Simulation summary

Compound	Symmetry	Method	Remark	Mixing energy relative to Hg<sub>2</sub>SeTe and Hg<sub>2</sub>STe in the I-42d structure [meV per atom]
ordered HgSe$_{0.25}$S$_{0.25}$Te$_{0.5}$	C2, #5	PBEsol+D3	doubtful: it includes the strain energy of another functional's geometry	0.633
Hg<sub>8</sub>Se<sub>3</sub>STe<sub>4</sub>	C2	HSE06 hybrid DFT	doubtful: it includes the strain energy of another functional's geometry	1.118
Hg8SeS3Te4	C2	DFT (PBEsol)	-	0.984